At the r2SCAN+rVV10 level, the reaction SiH2* → Si* + H2(g) (elimination from an adsorbed fragment; the group's H leaves with one of its own H atoms) bridging neighbouring atoms of two dimers in one row (Si and Si) on otherwise H-terminated Si(001)-(2×1) (lateral cell area of 2.36 nm²) shows a d(H–H) at the TS (bond formed) of 1.05 angstrom, a TS bond length of the shorter of the two Si–H bonds that are cleaved of 1.59 angstrom, a R(Si-H) in the transition-state geometry, longer of the two bonds broken of 1.64 angstrom and a minimum possible magnitude of the imaginary frequency at the saddle point of 908 cm-1. According to HSE, substitutional F at the O site in amorphous Ga2O3 (O site, pre-defect bonds to Ga of 1.85/1.85/1.96 Å, EF = EC, vs. ½F2 and ½O2) (remark: a learned potential made the glass; not checked against measurements; one site in one model) has a defect formation energy E^f[X^q] for q = +1 of -0.34 eV. According to dielectric-dependent range-separated hybrid r2SCAN, Pd_Mo in free-standing monolayer 2H-MoS2 has a stable charge state at midgap Fermi level of 0.00 e, a maximum stable defect charge q_max of 1 e and a q_min (stable charge states) of -1 e. According to rev-vdW-DF2, the elementary step SiClI3* + * → SiClI2* + I* on tetragonal MoSi2(112) with Si termination (remark: not checked against measurements; an adsorbate has partly split) has a reaction energy E_rxn, non-interacting separate adsorbates of -0.45 eV. At the optB88-vdW//rev-vdW-DF2 level, CH-covered Si-terminated NbSi2(10-12) (lateral cell area: 1.53 nm²) (remark: not checked against measurements; the surface itself rearranges; at best metastable in rev-vdW-DF2; a forced packing, past saturation) shows an average formation energy per adsorbate at a coverage of 11.7 nm⁻², relative to gas-phase CH4 and H2 of 1.67 eV. According to r²SCAN, Te on N's site at the extrinsic stacking fault on (0001) in GaN in P63mc (charge +1) has a net atomic charge of Te from Bader analysis, site nearest the fault plane of -0.65 e, a nearest-neighbour distance of Te at the site closest to the fault plane of 2.419 angstrom, a tellurium Bader net charge away from the fault (bulk-like site) of -0.68 e and a shortest bond length of Te in the bulk-like region away from the fault of 2.427 angstrom. According to r2SCAN ΔSCF on r2SCAN+rVV10 geometries, a surface Ru atom (bonded to 9 Ru, and to N of the adsorbate; 0.1 Å above the adsorbate-free surface's top heavy atom; one of 2 alike) beside the adsorbed product of the step SiMe3(NMe2) → SiMe3* + NMe2* on bare Ru(0001) slab (adsorption density 0.99 nm⁻²) (remark: its lab check passed, but had no case like this; the product may have lower forms) has a Ru 3d5/2 core-electron binding energy (CEBE) from EF on a scale anchored to one measured line of 279.80 eV, a ΔBE(Ru 3d5/2) vs. the substrate peak of -0.19 eV, an initial-state part of BE(Ru 3d5/2) − BE(substrate Ru 3d5/2) of -0.15 eV and a final-state term of ΔEB(Ru 3d5/2) relative to the substrate peak of -0.04 eV. According to transition-state theory on r2SCAN+rVV10 with RPBE's prefactor, a single Ru adatom on Co(0001) with Pt in a quarter of its top layer (remark: not checked against measurements; the added element's arrangement is assumed) has a rate constant k_hop(25 °C) per path, easiest direction of 850 s⁻¹, a rate constant k_hop(100 °C) per path, easiest direction of 64000 s⁻¹, a rate constant k_hop(250 °C) per path, easiest direction of 8.8e+06 s⁻¹ and a rate constant k_hop(400 °C) per path, easiest direction of 1.3e+08 s⁻¹. According to transition-state theory on rev-vdW-DF2//r2SCAN+rVV10, the reaction H* + H* → H2(g) (recombinative desorption) at the two atoms of one dimer (Si-H and Si-H) on otherwise adsorbate-free Si0.75Ge0.25(001)-2×1 (lateral cell area of 2.41 nm²) (remark: r2SCAN+rVV10 missed its lab check on barriers; one random arrangement of the alloy) has a common logarithm of the reaction rate constant over the barrier (s⁻¹) at T = 400 °C of -3.2, a common logarithm of the reaction rate constant over the barrier (s⁻¹) at T = 600 °C of 0.7, a common logarithm of the reaction rate constant over the barrier (s⁻¹) at T = 800 °C of 3.1 and a common logarithm of the reaction rate constant over the barrier (s⁻¹) at T = 1000 °C of 4.7. At the r²SCAN level, hexagonal AlN in P6_3mc, #186 (wurtzite phase, under uniaxial compressive stress in the [2-1-10] direction) (remark: past the first instability in r2SCAN) shows a transverse strain along [0001] at 16% compressive strain of 2.2 %, a transverse strain along [0001] at 18% compressive strain of 2.5 %, a transverse strain along [0001] at 20% compressive strain of 2.5 %, a transverse strain along [0001] at 22% compressive strain of 2.7 %, a transverse strain along [0001] at 24% compressive strain of 2.8 % and a transverse strain along [0001] at 26% compressive strain of 2.9 %. At the optB86b-vdW on r2SCAN geometries level, Ni solute in cubic Cu in Fm-3m, #225 (remark: the same calculation in r2SCAN missed its lab check on differences between solutes) shows an equilibrium activation energy for diffusion by the vacancy mechanism, relative to its most stable site of 2.20 eV. At the r2SCAN (VASP) level, Ge substituting for As at the (110) antiphase boundary in cubic GaAs in F-43m, #216 (with an in-plane translation away from the ideal structure, q = -1) (remark: not checked against measurements) shows a segregation energy at the site closest to the fault plane (negative = bound) of -0.349 eV.